Li2Rb2SeTe [P4mm], on the lattice of K2Li2SeTe by DD-r2SCANH => theoretical E_g (direct) 4.424 eV
LuRhH6 [R-3m] by DFT-LDA => theoretical E_g (direct) 1.596 eV